Calculated properties

We ran GGA-PBEsol on a neutral missing Ga atom (Va$_\text{Ga}$) (next to 6 Ga, 3 Hf and 3 V) in HfV$_3$Ga$_2$N$_2$ (P3m1, trigonal) (32-atom cell, from the pure elements) and found that its defect formation energy is 2.72 eV.
We ran HSE on a neutral Ti interstitial in TiPt5P (P4/mmm) (28-atom cell, from the pure elements) (remark: doubtful: it includes the strain energy of another functional's geometry) and found that its defect formation energy is 2.37 eV.
When a neutral Pt vacancy (site 1 of 5) in MgHfPt14 (P4/mmm) (32-atom cell, from the pure elements) is calculated with r²SCAN+D3(BJ)-ATM (remark: doubtful: it includes the strain energy of another functional's geometry), the defect formation energy is 0.87 eV.
We ran r²SCAN on a neutral missing N atom (v$_\text{N}$) (site 6 of 6) in Sc$_3$In$_2$AlN$_6$ (Pm, monoclinic) (48-atom cell, from the pure elements) and found that its defect formation energy is 2.37 eV.
We ran HSE on neutral C in an interstitial position (C$_\text{i}$) in BaGe$_3$ (I4/mmm, tetragonal) (32-atom cell, from the pure elements) (remark: doubtful: it includes the strain energy of another functional's geometry) and found that its defect formation energy is 2.63 eV.
When a neutral missing Au atom (v$_\text{Au}$) in Mg$_2$AuIn (P4/mmm, tetragonal) (32-atom cell, from the pure elements) is calculated with r²SCAN+D3(BJ)+SOC (remark: doubtful: it includes the strain energy of another functional's geometry), the defect formation energy is 1.15 eV.
We ran r²SCAN on a neutral missing Ga atom (v$_\text{Ga}$) in Ba$_2$PtGa (R3m, rhombohedral) (28-atom cell, from the pure elements) and found that its defect formation energy is 1.00 eV.
When a neutral Sn antisite on the Pb site (Sn$_\text{Pb}$) in PbBi$_2$SnO$_6$ (R-3, rhombohedral) (40-atom cell, from the pure elements) is calculated with AM05, the defect formation energy is 0.23 eV.